First-principles data

Compound  Space group  System  Functional  Remark  Energy of substitution [eV]
monoclinic MgCuO2  P2_1/m, #11  substitutional Ga on the Cu site (GaCu) (site 2 of 2), 1 of 8 replaced  DFT (r2SCAN)  -  -2.8
half-Heusler YPtSb  -  substitutional Zr on the Y site (ZrY), 1 of 8 replaced  PW91  doubtful: it includes the strain energy of another functional's geometry  1.2
hexagonal NbMoS4  P-6m2, #187  substitutional Sc on the Nb site (ScNb), 1 of 4 replaced  PBE+D3(BJ)  -  0.1
rhombohedral Mg2Zn5O7  R3m, #160  substitutional Ag on the Zn site (AgZn) (site 5 of 5), 1 of 15 replaced  AM05  doubtful: it includes the strain energy of another functional's geometry  3.8